r2SCAN+rVV10 predicts that AbC CbA-stacked bilayer PtS₂ with antiparallel layer orientation (at 2 GPa vertical pressure, sites listed from the bottom up, capitals for anions) (remark: not checked against measurements) has an energy (enthalpy) relative to AbC AcB stacking of 203.05 meV per unit cell and an interlayer spacing between the facing atomic planes of 3.445 Å.